First-principles data

clean Ge(100)-p(2×2) with buckled dimers, S atom (bonded to H and C, and to Ge of the surface) of intact adsorbed EtSH, adsorbed at an areal density of 0.78/nm² by HSE06 ΔSCF on r²SCAN+rVV10 geometries (remark: its lab check passed, but had no case like this; less sure, as electrons probably drifted into a level that the hole pulls down) → S 2p3/2 binding energy (referenced to the vacuum level of the adsorbate-free surface, calibrated to one measured line) 168.91 eV
low-cristobalite SiO2 (101) facet terminated by single silanols at 4.9/nm², S atom (bonded to O and Si of the surface) of reacted atomic S (turned into HOS (with OH from the slab, on Si)), adsorbed at an areal density of 0.61/nm² by PBEsol ΔSCF on r²SCAN+rVV10 geometries (remark: its lab check passed, but had no case like this; other products may be lower) → S 2p3/2 binding energy (referenced to the vacuum level of the adsorbate-free surface, calibrated to one measured line) 169.54 eV
pristine RuAl (110) facet, S atom (in CH3S; bonded to C, and to 2 Ru of the surface) of reacted MeSH (split into CH3S (on Ru) and H (on Ru)), adsorbed at an areal density of 1.00/nm² by PBEsol ΔSCF on r²SCAN+rVV10 geometries (remark: its lab check passed, but had no case like this; other products may be lower) → BE(S 2p3/2) relative to the Fermi edge with single-line experimental calibration 162.44 eV
pristine TiN (100) facet, S atom (in F2S, which has no bond to the surface; bonded to 2 F) of reacted SF6 (split into F2S (with no bond to the surface) and 4 × F (on Ti)), adsorbed at an areal density of 0.86/nm² by PBEsol ΔSCF on r²SCAN+rVV10 geometries (remark: its lab check passed, but had no case like this; other products may be lower; a charge-transfer final state, so the main line may lie higher) → BE(S 2p3/2) relative to the Fermi edge with single-line experimental calibration 164.69 eV
bare Ir(111), S atom (bonded to C) of intact adsorbed COS, coverage 0.98 per nm² by RPBE ΔSCF on r²SCAN+rVV10 geometries (remark: its lab check passed, but had no case like this; at best metastable, as a reacted form is lower) → BE(S 2p3/2) relative to the Fermi edge with single-line experimental calibration 161.93 eV
W(110) (clean surface), S atom (bonded to H and C, and to 2 W of the surface) of intact adsorbed HexSH, adsorbed at an areal density of 0.88/nm² by PBEsol ΔSCF on r²SCAN+rVV10 geometries (remark: its lab check passed, but had no case like this; at best metastable, as a reacted form is lower) → BE(S 2p3/2) relative to the Fermi edge with single-line experimental calibration 164.08 eV
Ru(0001)-p(2×2)-O (θ = 1/4, hcp sites), S atom (bonded to H and C, and to Ru of the surface; donating an H bond to O) of intact adsorbed EtSH, adsorbed at an areal density of 0.99/nm² by PBEsol ΔSCF on r²SCAN+rVV10 geometries (remark: its lab check passed, but had no case like this) → BE(S 2p3/2) relative to the Fermi edge with single-line experimental calibration 163.27 eV
zinc-blende ZnS(110), with one H2S for each top Zn, a third of them split into SH and H, surface S atom (bonded to H and Zn; accepting 2 H bonds from S, donating an H bond to S; level with the surface's top heavy atom; one of 2 alike) by PBEsol ΔSCF on r²SCAN+rVV10 geometries (remark: its lab check passed, but had no case like this; the surface is metastable, as it has a lower form) → S 2p3/2 BE (vs. E_vac, one-point calibration to experiment) 166.57 eV, S 2p3/2 binding energy shift relative to the substrate peak 0.09 eV
(100)-oriented Si0.5Ge0.5 with a bare surface (tilted dimers, p(2×2) superstructure), S atom (in SH; bonded to H, and to Si of the surface) of reacted H2S (split into SH (on Si) and H (on Ge)), adsorbed at an areal density of 0.82/nm² by PBEsol ΔSCF on r²SCAN+rVV10 geometries (remark: its lab check passed, but had no case like this; one random arrangement of the alloy; other products may be lower) → S 2p3/2 binding energy (referenced to the vacuum level of the adsorbate-free surface, calibrated to one measured line) 167.15 eV
Cu(111) (clean surface), S atom (in C2H5S; bonded to C, and to 2 Cu of the surface) of the adsorbed product of the step EtSH → SEt* + H* (EtSH dissociates at a bond to H), adsorbed at an areal density of 1.14/nm² by RPBE ΔSCF on r²SCAN+rVV10 geometries (remark: its lab check passed, but had no case like this; the product may have lower forms) → BE(S 2p3/2) relative to the Fermi edge with single-line experimental calibration 161.73 eV
pristine (010) facet of Pnma NiSi (smallest lattice constant b), S atom (bonded to 2 C, and to Si of the surface) of intact adsorbed thiophene, adsorbed at an areal density of 0.89/nm² by PBEsol ΔSCF on r²SCAN+rVV10 geometries (remark: its lab check passed, but had no case like this; the thin slab distorts; the surface is metastable, as it has a lower form) → BE(S 2p3/2) relative to the Fermi edge with single-line experimental calibration 163.65 eV
amorphous Al2O3 surface with OH at an areal density of 7.2 nm⁻², S atom (in a molecule with no bond to the surface; bonded to 2 C) of intact adsorbed thiophene, adsorbed at an areal density of 0.90/nm² by r²SCAN ΔSCF on r²SCAN+rVV10 geometries (remark: its lab check passed, but had no case like this; one small patch, and a learned potential made the glass; the surface is metastable, as it has a lower form; a bond of the surface opens) → S 2p3/2 binding energy (referenced to the vacuum level of the adsorbate-free surface, calibrated to one measured line) 169.14 eV
structural model 2 of SiO2 on (001)-oriented Si, added S atom (bonded to 2 Si at 2.10 to 2.16 Å with an angle of 103°; 0.9 Å into the Si from the interface) at a regular Si-Si bond with added S (charge 0; 1.6 Å into the Si from the interface) in a stack by r²SCAN ΔSCF on HSE06 geometries (remark: atoms' shifts narrowly missed their lab check; one small model of the interface; the passivant doesn't stay bonded at the defect; the named bond stays whole, and another breaks) → B.E. of the S 2p3/2 photoelectron line w.r.t. Ev of Si, after calibration to one measured line 161.51 eV
Mo(110) (clean surface), S atom (bonded to 4 Mo of the surface) of reacted SF6 (split into S (on Mo) and 6 × F (on Mo)), adsorbed at an areal density of 0.89/nm² by r²SCAN ΔSCF on r²SCAN+rVV10 geometries (remark: its lab check passed, but had no case like this; other products may be lower) → BE(S 2p3/2) relative to the Fermi edge with single-line experimental calibration 161.53 eV
amorphous HfO2 surface with OH at an areal density of 6.7 nm⁻², S atom (in CH3O3S; bonded to 3 O and C) of reacted MeSO3H (split into CH3O3S (on Hf) and H (on O)), adsorbed at an areal density of 0.84/nm² by r²SCAN ΔSCF on r²SCAN+rVV10 geometries (remark: its lab check passed, but had no case like this; one small patch, and a learned potential made the glass; other products may be lower) → S 2p3/2 binding energy (referenced to the vacuum level of the adsorbate-free surface, calibrated to one measured line) 172.77 eV
clean amorphous InGaZnO4 surface, S atom (bonded to H and C, and to Ga of the surface) of intact adsorbed EtSH, adsorbed at an areal density of 0.86/nm² by PBEsol ΔSCF on r²SCAN+rVV10 geometries (remark: its lab check passed, but had no case like this; one small patch, and a learned potential made the glass; at best metastable, as a reacted form is lower) → S 2p3/2 binding energy (referenced to the vacuum level of the adsorbate-free surface, calibrated to one measured line) 169.41 eV
hydroxylated monoclinic ZrO2(-111), with 4.5 bridging OH per nm², S atom (in C2H5S; bonded to C, and to 2 Zr of the surface) of the adsorbed product of the step OH* + EtSH → SEt* + H2O, coverage 0.75 per nm² by HSE06 ΔSCF on r²SCAN+rVV10 geometries (remark: its lab check passed, but had no case like this; the product may have lower forms) → S 2p3/2 binding energy (referenced to the vacuum level of the adsorbate-free surface, calibrated to one measured line) 166.07 eV
gaseous thionyl chloride (SOCl2), S atom (bonded to O and 2 Cl), single molecule in vacuum by HSE06 ΔSCF on r²SCAN+rVV10 geometries → S 2p3/2 BE (vs. E_vac, one-point calibration to experiment) 174.58 eV, sulfur 2p3/2 core-electron binding energy shift (ΔCEBE) from S bonded to 2 H in gaseous H2S 4.38 eV
hydroxyl-terminated beta-Ga2O3 (010) surface carrying 5.8 OH/nm² at terminal sites and 5.8 OH/nm² at bridging sites, S atom (in C2H5S; bonded to C, and to Ga of the surface; accepting an H bond from O) of the adsorbed product of the step OH* + EtSH → SEt* + H2O, adsorbed at an areal density of 0.73/nm² by HSE06 ΔSCF on r²SCAN+rVV10 geometries (remark: its lab check passed, but had no case like this; the product may have lower forms) → S 2p3/2 binding energy (referenced to the vacuum level of the adsorbate-free surface, calibrated to one measured line) 166.87 eV
Rh(111) (clean surface), S atom (in C4H4S; bonded to C, and to 2 Rh of the surface) of reacted thiophene (rearranged), adsorbed at an areal density of 1.01/nm² by r²SCAN ΔSCF on r²SCAN+rVV10 geometries (remark: its lab check passed, but had no case like this; other products may be lower) → BE(S 2p3/2) relative to the Fermi edge with single-line experimental calibration 162.36 eV